First-principles data

YInAlN3 (space group P21), Ca at the Y position, 1 out of 6 | r2SCAN+rVV10 | net spin magnetization integrated over the cell 1 μ_B | maximum local spin moment 0.372 μ_B
La2Ir4GaAs3 (space group P-4m2), neutral vacancy on the La sublattice, pure-element reservoirs, 30-atom supercell | DFT (PBEsol) | E_f 4.47 eV
YNi3AlB (space group P6/mmm), neutral vacancy on the Ni sublattice, pure-element reservoirs, 36-atom supercell | optPBE-vdW (remark: doubtful: it includes the strain energy of another functional's geometry) | E_f 1.84 eV
Hf4MoPd (space group P4/mmm) | MACE-MPA-0 (machine-learned potential) | lowest optical-branch frequency at the BZ center (negative for an imaginary mode) 48.05 cm^-1
BaHfAu2Ga2 (space group P-6m2), (11-20) surface, 6.7 Å film | WC (remark: doubtful: it includes the strain energy of another functional's geometry) | surface energy per unit area 1.35 J/m²
Sc3InAl4N8 (space group Cm), neutral Al vacancy (site 2 of 4), 32-atom cell | HSE06 hybrid DFT | computed largest gap near E_F 1.050 eV | computed electronic gap between occupied and empty levels 0.000 eV | net spin magnetization integrated over the cell 3 μ_B | maximum local spin moment 0.430 μ_B
Sc5Pd2As (space group Fmmm) | r2SCAN meta-GGA | DOS within ~0.4 eV of E_F 0.815 states/eV per atom
Zn3SSe2 (space group Cc), (010) surface, 17.6 Å film | DFT (PBEsol) | ionisation energy 5.73 eV